First-principles data

V8Ni2O15 [C2/c] | r²SCAN | net magnetization 0.4 μ_B/atom
Ta4CN [P-3m1] | r²SCAN | net magnetization 0.0 μ_B/atom
KAsS2 [R-3] | r²SCAN+rVV10 | net magnetization 0.0 μ_B/atom
sodium lutetium tetrafluoride (NaLuF4) [P21/m] | r²SCAN | net magnetization 0.0 μ_B/atom
Y16Cu2P8S7 [P-3m1] | r²SCAN | net magnetization 0.0 μ_B/atom
Os3MoB4 [P-6m2] | r²SCAN | net magnetization 0.0 μ_B/atom
Tl2Ga3Al3Te10 [R32] | r²SCAN | net magnetization 0.0 μ_B/atom
BiCaK [Pnma] | r²SCAN+rVV10 | net magnetization 0.0 μ_B/atom
PbPd2Pm [Fm-3m] | r²SCAN (remark: 4f moments left out) | net magnetization 0.0 μ_B/atom
InNb3N [Cmcm] | r²SCAN | net magnetization 0.0 μ_B/atom
TiGeF6 [R3] | r²SCAN | net magnetization 0.0 μ_B/atom
Al2InZnAs3Se [R3m] | HSE06 | net magnetization 0.0 μ_B/atom
rock-salt tantalum(IV) carbide | r²SCAN | net magnetization 0.0 μ_B/atom
CaTa4O11 [P6322] | r²SCAN+U | net magnetization 0.0 μ_B/atom
W2Be2C3 [P63/mmc] | r²SCAN | net magnetization 0.0 μ_B/atom
full-Heusler HfFe2Si | r²SCAN | net magnetization 0.0 μ_B/atom
SrTa4O8 [R3m] | r²SCAN | net magnetization 0.0 μ_B/atom
RuNb4Ge3 [I4/mcm] | r²SCAN (remark: the magnetic order is undecided) | net magnetization 0.1 μ_B/atom
LaSbS3 [P21/c] | r²SCANh | net magnetization 0.0 μ_B/atom
WNb2O6 [P42/mnm] | optB86b-vdW | net magnetization 0.0 μ_B/atom
silver astatide (AgAt) [F-43m] | r²SCAN+rVV10 | net magnetization 0.0 μ_B/atom
WAsS2 [P3] | r²SCAN+rVV10 | net magnetization 0.0 μ_B/atom
Ag3Li [I4/mmm] | r²SCAN | net magnetization 0.0 μ_B/atom
Ca2ZnAs2 [Cmc21] | r²SCAN | net magnetization 0.0 μ_B/atom